First-principles data

Calculations on trigonal TiSiC2 (P3m1) with LDA (remark: doubtful: it includes the strain energy of another functional's geometry) yield a formation energy of -0.12 eV/atom. With MACE-MPA-0 (machine-learned potential), we obtain for orthorhombic ruthenium diboride (+1% biaxial strain parallel to (100), zero out-of-plane strain) a lowest optical phonon at the zone centre (negative if imaginary) of 138.9 cm⁻¹. Calculations on orthorhombic Pb2CdS3 (Immm) (-1.6% equibiaxial strain in (001)) with PBEsol yield an energy relative to the unstrained cell of 4.437 meV/atom and a mean in-plane stress, positive in tension of -1.908 GPa. Calculations on tetragonal CdLiRbS2 (I-4m2) with PBEsol yield a static dielectric constant of 11.0. With r2SCAN, we obtain for rhombohedral TiMgSe3 (R-3) (remark: without LO-TO splitting) a highest zone-center phonon of 302 cm-1. Calculations on tetragonal MgSr5 (P4/mmm) with PBEsol yield a Poisson's ratio (Hill average) of 0.315, a longitudinal speed of sound in a polycrystal of 2.830 km/s, a transverse speed of sound in a polycrystal of 1.471 km/s and an elastic Debye temperature of 136.3 K. With r2SCAN, we obtain for YZrSn4 (F-43m) a density of 7.023 g/cm³, a mean distance to the nearest neighbour of 3.183 Å, a lattice constant a of 8.525 Å and a mean distance from the Sn site to its 6 nearest neighbours of 3.014 Å. With rSCAN, we obtain for trigonal NbZnF6 (P312) a calculated band gap of 0.00 eV. Calculations on Ta2Si (I4/mcm) (-2.4% biaxial strain in the (110) plane) with HSE06 yield a calculated band gap of 0.00 eV. Experimentally, unstrained Ta2Si (I4/mcm) has a band gap of 0 eV (metallic, no gap). Calculations on rhombohedral Mn (manganese) (R-3m) (+2% equibiaxial strain in (0001)) with PBEsol yield a lowest optical phonon at the zone centre (negative if imaginary) of 112.3 cm⁻¹. With MEAM (force field), we obtain for Ag (silver) (-2% axial strain in the [110] direction) an energy relative to the unstrained cell of 2.251 meV/atom and a uniaxial stress, positive in tension of -2.257 GPa. With MACE-MPA-0 (machine-learned potential), we obtain for orthorhombic Al3GaN2Sb2 (Cmm2) a lowest optical phonon at the zone centre (negative if imaginary) of -75.90 cm⁻¹. Calculations on monoclinic CdLi2I4 (C2/m) with LC-ωPBE yield a lowest optical phonon at the zone centre (negative if imaginary) of 34.06 cm⁻¹. With PET-OMAD-S (machine-learned potential), we obtain for cubic AlCuIrTa (F-43m) a bulk modulus of 205 GPa. Calculations on hexagonal CuCsTe (P-6m2) with HSE06 yield a calculated band gap of 1.49 eV. Calculations on trigonal ZnCdTe2 (P3m1) with MACE-MPA-0 (machine-learned potential) yield an energy relative to the R3m structure of 0.13 meV/atom. With HSE06, we obtain for monoclinic VP4 (vanadium tetraphosphide) (C2/m) a density of states within about 0.2 eV of the Fermi level of 0.258 states/eV per atom. Calculations on Zr3RhAl3Ge2 (P-62m) with mBEEF yield a volume of 17.0 Å³/atom. With PBEsol, we obtain for monoclinic NbTa5C3 (Cm) a density of states within about 0.4 eV of the Fermi level of 0.401 states/eV per atom, a shear modulus (Hill average) of 148.1 GPa, a Young's modulus (Hill average) of 377.8 GPa, a highest zone-centre vibration of the computed cell of 697.1 cm⁻¹, an energy of mixing from Nb2C and Ta2C in the P-31m structure of -1.440 meV/atom and a Poisson's ratio (Hill average) of 0.276. Calculations on tetragonal AlInScY (P4mm) with SevenNet-0 (machine-learned potential) yield an elastic constant C44 of 20.97 GPa and a Poisson's ratio (Hill average) of 0.430. With HSE06+D3, we obtain for monoclinic C3BrN (P21/m) (P = 3 GPa) a calculated band gap of 4.31 eV. With revM06, we obtain for ZnMg3S3Se (R3m) a calculated smallest direct gap of 4.880 eV. Calculations on PdAuSn4 (P4/mmm) with HSE06 yield a formation energy of -0.25 eV/atom. Calculations on monoclinic Zn5PbS4Te2 (Cm) with PET-MAD-S 1.6 (machine-learned potential) (remark: without LO-TO splitting) yield a highest zone-center phonon of 324 cm-1.